Computed values

Q: What does r2SCAN+rVV10 give for the (10-11) facet of trigonal Cd5Se4S in P3m1 (remark: perhaps lowered by a distortion)?
A: The surface energy σ is 0.5 J/m2.

Q: What does r2SCAN+rVV10 give for LiGeO2F in P21/m?
A: The cell volume per atom is 9 Å³ per atom.

Task: estimate the r2SCAN+rVV10 result for the (021) facet of monoclinic InZn2Li4SbS8 in C2 (remark: from the mean of two faces 1.7 eV apart; about 0.6 eV less on a face of like energy).
Answer: E_vac − E_VBM (semilocal DFT) 6.40 eV and electron affinity (semilocal DFT) 4.81 eV

Q: What does r2SCAN give for orthorhombic Tl2Ir3Sc4 in Cmmm?
A: The net magnetization is 0.0 Bohr magnetons per atom.

Q: What does r2SCAN give for L21 SnHfCo2?
A: The formation energy from the elements is -0.4 eV/atom.

Q: What does OFR2 give for TiAl2 in I41/amd?
A: The net magnetization is 0.0 Bohr magnetons per atom.

Q: What does r2SCAN give for cubic Ga13Tb4 in Im-3m?
A: The bulk modulus B is 75 GPa.

Task: estimate the r2SCAN+U result for orthorhombic V2CuK2O8 in P21212.
Answer: theoretical density 3.05 g/cm3 and signed distance to the hull of all other phases (positive above) 142 meV per atom

Task: estimate the r2SCAN result for the (01-18) surface of HfTiRu4Ge2 in R-3m.
Answer: WF 4.3 eV

Q: What does the study of a defect (r2SCAN, against HSE06's band edges, with one trapped carrier's self-interaction removed) give for a Na_Sr center in rhombohedral Sr2PI in R-3m?
A: The defect formation enthalpy at mid-gap EF under the growth conditions most favourable to the defect is 0.76 eV.

Q: What does r2SCAN give for V5W4S in Cmcm?
A: The theoretical density is 11.92 g/cm3, the atomisation energy per atom is 6.11 eV/atom and the total DOS at the Fermi energy is 0.603 per eV per atom.

Q: What does r2SCAN give for monoclinic ZnTi2N in C2/m?
A: The theoretical density is 5.62 g/cm3, the atomisation energy per atom is 5.03 eV/atom and the total DOS at the Fermi energy is 0.392 per eV per atom.

Task: estimate the r2SCAN result for La5RuS4 in I4/m.
Answer: signed distance to the hull of all other phases (positive above) 38 meV per atom

Q: What does r2SCAN+rVV10 give for monoclinic Bi6GdGe5SbTe14 in Cm (remark: the magnetic order is undecided)?
A: The maximum on-site magnetic moment is 7.05 μ_B, the saturation magnetisation μ_0M_s is 0.09 T and the energy change from FM to the most stable non-FM ordering is 0.0 meV per magnetic atom.

Q: What does r2SCAN give for monoclinic Cr3K2S6 in C2/m?
A: The theoretical density is 2.99 g/cm3, the signed distance to the hull of all other phases (positive above) is 18 meV per atom, the atomisation energy per atom is 3.88 eV/atom and the total DOS at the Fermi energy is 0.43 per eV per atom.

Task: estimate the r2SCAN+rVV10 result for tetragonal GaMoGe2 in I4/mmm.
Answer: net magnetization 0.0 Bohr magnetons per atom